Computed values

With DD-PBE0 on HSE06 geometries, we obtain for a Cr-for-La substitution (Cr_La) in A-lanthanum oxide (charge +1, spin 1, about C3v symmetry) a sum of Cr atomic spin populations of 1.88 electrons, a sum of La atomic spin populations of 0.01 electrons and a sum of O atomic spin populations of 0.10 electrons.